Simulation summary

Q: What does harmonic transition-state theory on optB88-vdW//rev-vdW-DF2 give for the conversion of *cyclo[C(CH2CH3)CH(O)CHCHCH] to *EtCp and *O on the (100) facet of Rh (remark: the same calculation in rev-vdW-DF2 missed its lab check on barriers)?
A: The log10 of the rate constant of the forward reaction in s⁻¹ at 200 °C is 6.6, the log10 of the rate constant of the forward reaction in s⁻¹ at 300 °C is 7.8, the log10 of the rate constant of the forward reaction in s⁻¹ at 400 °C is 8.7 and the log10 of the reverse reaction rate per site in s⁻¹ at unit coverages and 300 °C is -0.6.

Q: What does harmonic transition-state theory on RPBE//rev-vdW-DF2 give for the reaction N2H4* + O* → NH2NH* + OH* on Ru(10-15) precovered with 8.9 O per nm² (1.35 nm² cell) (remark: the layer rearranges into a higher form than its reference, and a lower one may exist; the search may have missed a lower arrangement of the layer)?
A: The log10 k_fwd (s⁻¹ per site, unit coverages) at 200 °C is 9.7, the log10 k_fwd (s⁻¹ per site, unit coverages) at 300 °C is 10.2, the log10 k_fwd (s⁻¹ per site, unit coverages) at 400 °C is 10.5 and the log10 of the reverse reaction rate per site in s⁻¹ at unit coverages and 300 °C is 8.8.